Calculated properties

Formula & Symmetry & System & Functional & Remark & Result \\
\hline
monoclinic C$_{14}$H$_{24}$N$_{2}$NiO$_{15}$P$_{4}$ & No. 15 & at 1 GPa & rVV10 & - & lowest optical phonon at the zone centre (negative if imaginary) 49.31 cm⁻¹ \\
tetragonal LaIr$_{2}$Ga$_{2}$ & No. 139 & - & SevenNet-l3i5 (machine-learned potential) & - & lowest optical phonon at the zone centre (negative if imaginary) 48.76 cm⁻¹ \\
Ti8Ni3Ag & P4/mmm & - & GGA-PBEsol & - & lowest optical phonon at the zone centre (negative if imaginary) 57.64 cm⁻¹ \\
rhombohedral CaLu$_{2}$ZrO$_{6}$ & No. 146 & - & MACE-MPA-0+D3(BJ) (machine-learned potential) & - & lowest optical phonon at the zone centre (negative if imaginary) 120.6 cm⁻¹ \\
cubic WPd$_{12}$ & No. 204 & - & EAM (force field) & - & lowest optical phonon at the zone centre (negative if imaginary) 64.65 cm⁻¹ \\
trigonal CsAg$_{2}$TlSe$_{2}$ & No. 164 & - & GGA-PBEsol & - & lowest optical phonon at the zone centre (negative if imaginary) 42.16 cm⁻¹ \\
monoclinic C$_{16}$H$_{8}$Br$_{2}$N$_{2}$O$_{2}$ & No. 14 & - & rVV10 & - & lowest optical phonon at the zone centre (negative if imaginary) 41.29 cm⁻¹ \\
SiGe & P-3m1 & - & AM05 & - & lowest optical phonon at the zone centre (negative if imaginary) 61.64 cm⁻¹ \\
cubic NaHgPbSb & No. 216 & - & GGA-PBEsol & - & lowest optical phonon at the zone centre (negative if imaginary) 54.93 cm⁻¹ \\
rhombohedral BaCaPCl & No. 160 & - & PET-MAD-S 1.6 (machine-learned potential) & - & lowest optical phonon at the zone centre (negative if imaginary) 86.14 cm⁻¹ \\
monoclinic InAl$_{3}$N$_{4}$ & No. 6 & +1% biaxial strain in the (001) plane & GGA-PBEsol & - & lowest optical phonon at the zone centre (negative if imaginary) 133.0 cm⁻¹; mean electronic relative permittivity 5.307; long-wavelength refractive index (mean over directions) 2.304 \\
Li2CsAsI6 & R-3 & - & r²SCAN & - & lowest optical phonon at the zone centre (negative if imaginary) 29.92 cm⁻¹ \\
TaAg5 & C2/m & - & EAM (force field) & - & lowest optical phonon at the zone centre (negative if imaginary) 28.11 cm⁻¹ \\
trigonal KIrO$_{2}$ & No. 164 & - & GGA-PBEsol & - & lowest optical phonon at the zone centre (negative if imaginary) 73.86 cm⁻¹; mean electronic relative permittivity 5.915; long-wavelength refractive index (mean over directions) 2.432 \\
tetragonal HfNi$_{4}$Zn$_{2}$Ge & No. 123 & - & GGA-PBEsol & - & lowest optical phonon at the zone centre (negative if imaginary) 79.68 cm⁻¹ \\
Pd3Cu7 & C2/m & - & GGA-PBEsol & - & lowest optical phonon at the zone centre (negative if imaginary) 79.94 cm⁻¹ \\
monoclinic Cd$_{2}$Ge$_{3}$O$_{8}$ & No. 12 & - & MACE-MPA-0 (machine-learned potential) & - & lowest optical phonon at the zone centre (negative if imaginary) 114.8 cm⁻¹ \\
tetragonal CoCu$_{2}$Al$_{3}$ & No. 123 & - & SevenNet-0 (machine-learned potential) & doubtful: it relaxed to a cell whose proportions differ from the given one's by over 8% & lowest optical phonon at the zone centre (negative if imaginary) 74.20 cm⁻¹ \\
CaCuBi & Pnma & - & GGA-PBEsol & - & lowest optical phonon at the zone centre (negative if imaginary) 42.05 cm⁻¹ \\
trigonal CsNa$_{2}$Cl$_{3}$ & No. 164 & - & r²SCAN & - & lowest optical phonon at the zone centre (negative if imaginary) 59.21 cm⁻¹ \\
tetragonal Ti$_{2}$MnFePd$_{2}$Al$_{2}$ & No. 115 & - & MACE-MPA-0 (machine-learned potential) & - & lowest optical phonon at the zone centre (negative if imaginary) 92.23 cm⁻¹ \\
Nb8Fe & I4/mmm & - & MACE-MPA-0 (machine-learned potential) & - & lowest optical phonon at the zone centre (negative if imaginary) 101.9 cm⁻¹ \\
monoclinic TaNb$_{4}$VC$_{3}$ & No. 8 & - & SevenNet-0 (machine-learned potential) & - & lowest optical phonon at the zone centre (negative if imaginary) 111.6 cm⁻¹ \\
rhombohedral Sc$_{2}$In$_{2}$BN$_{5}$ & No. 160 & - & PET-OMAD-S (machine-learned potential) & - & lowest optical phonon at the zone centre (negative if imaginary) -549.3 cm⁻¹ \\
monoclinic Mg$_{4}$CdSnS$_{6}$ & No. 10 & - & GGA-PBEsol & - & lowest optical phonon at the zone centre (negative if imaginary) 66.79 cm⁻¹; mean electronic relative permittivity 7.868; long-wavelength refractive index (mean over directions) 2.805 \\
orthorhombic NiAl$_{3}$ & No. 47 & -1.6% biaxial strain in the (001) plane & EAM (force field) & - & lowest optical phonon at the zone centre (negative if imaginary) 169.6 cm⁻¹ \\
monoclinic Pb$_{2}$Sn$_{2}$S$_{3}$Te & No. 8 & - & SevenNet-0 (machine-learned potential) & - & lowest optical phonon at the zone centre (negative if imaginary) -65.36 cm⁻¹ \\
tetragonal Ba$_{2}$PdAu$_{3}$Ga$_{4}$ & No. 115 & - & GGA-PBEsol & - & lowest optical phonon at the zone centre (negative if imaginary) 21.84 cm⁻¹ \\
C3Ge12Si & R3m & - & PET-MAD-S 1.6 (machine-learned potential) & - & lowest optical phonon at the zone centre (negative if imaginary) 34.80 cm⁻¹ \\
C3H20Cl2N2O5Pt & P-1 & at 1.5 GPa & r²SCAN+D3(BJ) & - & lowest optical phonon at the zone centre (negative if imaginary) -111.0 cm⁻¹ \\
cubic Sn$_{3}$As$_{4}$ & No. 215 & at 1 GPa & GGA-PBEsol & - & lowest optical phonon at the zone centre (negative if imaginary) 54.81 cm⁻¹ \\
rhombohedral In$_{4}$Al$_{3}$Sb$_{2}$As$_{5}$ & No. 160 & - & PET-MAD-S 1.6 (machine-learned potential) & - & lowest optical phonon at the zone centre (negative if imaginary) 25.75 cm⁻¹ \\